Hf2Pd (space group No. 139)
functional: PBEsol
near-Fermi-level density of states (DOS, window half-width ≈ 0.4 eV): 0.640 states/eV per atom

WSnS2Se2 (space group No. 156), neutral Va_{S} (next to 3 W), 24 atoms per supercell
functional: PBE
near-Fermi-level density of states (DOS, window half-width ≈ 0.4 eV): 0.352 states/eV per atom

Mn2Co4TlGa (space group R-3m), Li substituting for Mn, 1 in 8
functional: PBE
remark: doubtful
near-Fermi-level density of states (DOS, window half-width ≈ 0.4 eV): 0.871 states/eV per atom
spin polarisation near the Fermi level: 13.43 %

TiOTe (space group No. 156), Sb_{Ti}, 1 of 9 replaced
functional: PBEsol
remark: doubtful
near-Fermi-level density of states (DOS, window half-width ≈ 0.4 eV): 0.438 states/eV per atom